| compound | system | method | remark | height above the sheet's mid-plane [Å] |
|---|---|---|---|---|
| one Ti atom on defective free-standing monolayer 1H-MoS2 (a single V_S in the upper face) under 4% biaxial tension | adatom arriving from the upper side, at its relaxed position | r2SCAN+rVV10 | this method missed its lab check | 1.78 |